First-principles data

rev-vdW-DF2//r2SCAN+rVV10 gives the ligand transfer F* + AlCl(CH3)2 → CH3* + AlFCl(CH3), which hands CH3 to a top In atom (originally bonded to 3 O and 3 F; already with 2 CH3 in place of as many F; already 2.7 Å from its original site) on fluorine-terminated bixbyite-type In2O3(111) with a F surface density of 3.4 nm⁻² (cell area 1.78 nm²) (remark: not checked against measurements; the reagent may bind far more strongly at the surface's O) a binding energy of the reactant on the surface before reaction (negative if bound) of -2.16 eV.
RPBE//r2SCAN+rVV10 gives the etch step (*O)SiF3 + PF3(g) → *OPF2 + SiF4(g) (PF3 breaking the last Si-O back bond; once the site has reacted with 1 HF) on geminal-silanol-terminated α-quartz SiO2(0001) (9.7 OH nm⁻²) (in-plane cell area of 1.44 nm²) (remark: not checked against measurements) an initial-state adsorption energy Ead (negative for binding) of 0.19 eV, an E(separated products) − E(separated reactants) of 0.06 eV, a reaction energy from separated reactants to separated products at the most favorable site found of -0.15 eV and an adsorbed product complex energy with respect to the isolated reactants of 0.20 eV.
r2SCAN+rVV10 predicts that the etch step (*Ge)2(*GeCl)GeCl + HF(g) → (*Ge)2GeClF + *GeHCl (HF breaking the Ge-Ge dimer bond) on Ge(100)-(2×1), with one Cl on each dimer atom (1.28 nm² cell) (remark: not checked against measurements) has an initial-state adsorption energy Ead (negative for binding) of -0.36 eV.
HSE06-D3(BJ)//r2SCAN+rVV10 gives the reaction Si-H* + Ga(NMe2)3 → Si-Ga(NMe2)2* + HNMe2 (ligand exchange on a hydrogen-ended surface) on dimerized silicon (100)-(2×1) with one Si–H bond per dimer atom (simulation cell of area 1.18 nm²) (remark: not checked against measurements) a reactant Ead (negative for exothermic adsorption) of -0.77 eV, an E(separated products) − E(separated reactants) of -0.90 eV, a reaction energy ΔE from non-interacting reactants to adsorbed products, desorption not included of -1.84 eV and a ΔE for desorption of the volatile product of 0.94 eV.
r2SCAN+rVV10 gives the reaction Al-N-H* + SiH2Cl2 → Al-N-SiH2Cl* + HCl (next cycle's ligand exchange; following N-H* + AlMe3 → N-AlMe2* + CH4 and then N-AlMe2* + NH3 → N-AlMe(NH2)* + CH4 and then N-AlMe(NH2)* + NH3 → N-Al(NH2)2* + CH4; the grafted Al is bonded to one N and two NH2 of the surface) on β-Si3N4(0001) with 6.0 NH2 and 6.0 NH per nm² (1.50 nm² cell) (remark: not checked against measurements) a reactant Ead (negative for exothermic adsorption) of -1.37 eV, an E(separated products) − E(separated reactants) of -0.12 eV, a reaction energy ΔE from non-interacting reactants to adsorbed products, desorption not included of -0.95 eV and a ΔE for desorption of the volatile product of 0.83 eV.
HSE06-D3(BJ)//r2SCAN+rVV10 gives the ligand transfer F* + WCl6 → Cl* + WFCl5, which hands Cl to a top Hf atom (originally bonded to 6 F) on (100) HfF4 surface (cell area 1.52 nm²) (remark: not checked against measurements) a binding energy of the reactant on the surface before reaction (negative if bound) of -0.93 eV, an E_rxn, isolated reactants to isolated products of 0.02 eV, a final-state energy before desorption, relative to the separated reactants of -0.86 eV and a desorption energy of the gaseous reaction product of 0.89 eV.
rev-vdW-DF2//r2SCAN+rVV10 gives the reaction TiCl4 → TiCl3* + Cl* (dissociative adsorption) on Pt(111) surface, no adsorbates or surface termination groups (surface supercell of 1.07 nm²) (remark: not checked against measurements; its electronic state is in doubt) a pre-reaction adsorption energy, negative when bound of -1.38 eV and an energy change on going from the separated reactants to the product of -1.31 eV.
r2SCAN+rVV10 gives the etch step CH3F(g) → CH3 (on 3 Ta) + F (on 3 Ta) (CH3F breaking its C-F bond) on Ta(110) at zero adsorbate coverage (cell area 1.23 nm²) (remark: not checked against measurements) a binding energy of the reactant on the surface before reaction (negative if bound) of -0.46 eV and an energy change from the separated reactants to the product of -3.90 eV.